Simulation summary

Formula, Case, Method, Remark, Core-level C 1s binding-energy shift (relative to C bonded to 3 H and N in gaseous Ga(NMe2)3) [eV]
α-cristobalite SiO₂(101) surface with 4.9 single silanol groups per nm², "C atom (in C2H6GaN; bonded to 3 H and N; one of 2 alike) of the adsorbed product of the step O-Ga(NMe2)2* + H → O-Ga(NMe2)* + HNMe2 (earlier: Ga(NMe2)3 monomer binds at O-H and loses NMe2 as HNMe2), coverage 0.61 per nm²", HSE06 ΔSCF on r2SCAN+rVV10 geometries, not checked against measurements; the product may have lower forms, 0.18